Calculations on Mo$_{3}$STe$_{5}$ in P3m1, trigonal with rVV10 yield a bulk elastic modulus of 40 GPa.

With PET-OMat-S (machine-learned potential), we obtain for Nb2TiMo2 in I4/mmm a bulk elastic modulus of 178 GPa.

Calculations on ordered BeCd$_{0.25}$Zn$_{0.75}$Te$_{2}$ in P3m1, trigonal with PBEsol yield a bulk elastic modulus of 52 GPa.

Calculations on Pb$_{2}$CdO$_{2}$ICl in Cm, monoclinic with LDA yield a bulk elastic modulus of 30 GPa.

Calculations on Sr3NBi in Pm-3m with PBEsol yield a bulk elastic modulus of 48 GPa.

Calculations on CrBr2Cl in P1 with rVV10 yield a bulk elastic modulus of 23 GPa.

With PBEsol, we obtain for Li2SiF6 in P-31m a bulk elastic modulus of 65 GPa.

Calculations on potassium thorium iodide (K2ThI6) in P-31m with HSE06+D3(BJ) yield a bulk elastic modulus of 10 GPa.

With SevenNet-l3i5 (machine-learned potential), we obtain for Ni$_{5}$GaAs in P4/mmm, tetragonal a bulk elastic modulus of 166 GPa.

In experiments on AgGaSe2 (I-42d), the bulk modulus is 54.8 GPa (chalcopyrite). Calculations on chalcopyrite AGSe with PET-OMAD-S (machine-learned potential) yield a bulk elastic modulus of 57 GPa.

Calculations on Ir2Pt in Immm with PBEsol yield a bulk elastic modulus of 354 GPa.

Calculations on V4Ir in C2/m with PBEsol yield a bulk elastic modulus of 244 GPa.

With PBEsol, we obtain for barium platinum hydride (BaPtH4) in Immm a bulk elastic modulus of 38 GPa.

With PBEsol, we obtain for MgCdZnTeO$_{6}$ in R3, rhombohedral a bulk elastic modulus of 139 GPa.

Calculations on TiAg$_{2}$ in P6/mmm, hexagonal with PET-OMat-S (machine-learned potential) yield a bulk elastic modulus of 106 GPa.

With PET-MAD-S 1.6 (machine-learned potential), we obtain for K$_{2}$ZrWO$_{6}$ in Fm$\bar{3}$m, cubic a bulk elastic modulus of 165 GPa.

Calculations on Mg2CoAl3 in P63/mmc with PET-OMat-S (machine-learned potential) yield a bulk elastic modulus of 84 GPa.

Calculations on BaSnTeO$_{6}$ in P$\bar{6}$c2, hexagonal with SevenNet-l3i5 (machine-learned potential) yield a bulk elastic modulus of 80 GPa.

With LDA, we obtain for Tl$_{3}$BiS$_{4}$ in I4/mmm, tetragonal a bulk elastic modulus of 59 GPa.

Calculations on Ta$_{2}$Co$_{3}$Ru$_{3}$ in Fmmm, orthorhombic with optPBE-vdW yield a bulk elastic modulus of 256 GPa.

With r2SCAN, we obtain for ordered CdSe$_{0.5}$Te$_{0.5}$ in I$\bar{4}$2d, tetragonal a bulk elastic modulus of 46 GPa.

With PBEsol, we obtain for Rb2AuCl in P4/mmm a bulk elastic modulus of 18 GPa.

With PET-MAD-S 1.6 (machine-learned potential), we obtain for In$_{5}$AlNP$_{5}$ in Cm, monoclinic a bulk elastic modulus of 74 GPa.

Calculations on TiSnTe4 in I-4 with PBEsol yield a bulk elastic modulus of 17 GPa.